First-principles data

Crystal & Symmetry & Case & Functional & Result \\
\hline
bcc In & - & - & DFT (PBE) & density of electronic states g(E) within roughly 0.2 eV on either side of the Fermi level 0.475 states/eV per atom; average band velocity magnitude at E_F 14.47 10⁵ m/s \\
orthorhombic IrCo₂Ag & Pmmm & - & SevenNet-l3i5 (machine-learned potential) & G_VRH 73.90 GPa; isotropic Young's modulus in the Voigt–Reuss–Hill (VRH) scheme 192.7 GPa; ν (Hill average) 0.304; polycrystalline P-wave velocity 4.559 km s⁻¹; polycrystalline shear wave velocity 2.419 km s⁻¹; Debye temperature Θ_D from the average sound velocity 336.0 K \\
Suzuki-type Li₆VCl₈ & - & - & DFT (PBE) & net magnetization 0.20 μB per atom \\
rock-salt ScN & Fm-3m & O substituting for N, 1 in 16 & DFT-LDA & density of electronic states g(E) within roughly 0.4 eV on either side of the Fermi level 0.070 states/eV per atom \\